First-principles data

Task: estimate the r2SCAN result for Ni2CaLiGe2 in P-3m1.
Answer: {0001} Wulff area fraction 7.3 %

Q: What does r2SCAN give for Nb4C3 in R-3m?
A: The magnetization M is 0.00 Bohr magnetons per atom.